Simulation summary

Formula	System	Method	Remark	log10(sr) at 300 °C, with sr the reactive sticking coefficient without blocking by the layer
surface reaction MoF6_ads → MoF5_ads + F_ads on Mo(110) with 5.3 × 10¹⁴ cm⁻² of preadsorbed H	A = 1.12 nm²	harmonic transition-state theory on rev-vdW-DF2	this method missed its lab check on clean surfaces' barriers; any barrier to entering the layer is left out; DFT didn't follow the whole path; the saddle is mainly another motion than the bond's breaking; may be too fast, as any rise to the separated fragments isn't counted; further bonds break past the saddle	0.0
reaction Ru(Me-amd)2(CO)2* → Ru(Me-amd)2(CO)* + CO* on Ru(0001) precovered with 10.1 H per nm²	1.59 nm² cell, Me-amd: N,N'-dimethylacetamidinate	harmonic transition-state theory on rev-vdW-DF2	this method missed its lab check on clean surfaces' barriers; the search may have missed a lower arrangement of the layer; any barrier to entering the layer is left out; may be too fast, as any rise to the separated fragments isn't counted	0.0